Simulation summary

La$_6$Co$_2$Pt (space group P$\bar{3}$1m)
functional: DFT-PBEsol
remark: without LO-TO splitting
highest Γ-point phonon frequency: 151 1/cm

Ni$_2$CuAl$_4$ (space group R$\bar{3}$m)
functional: MACE-MPA-0 (machine-learned potential)
elastic constant C$_{44}$: 33.97 GPa
VRH Poisson's ratio: 0.366
speed of sound (longitudinal, polycrystalline): 5.268 km s⁻¹
S-wave velocity of the polycrystalline material: 2.420 km s⁻¹
θ$_D$ from the mean sound velocity: 327.0 K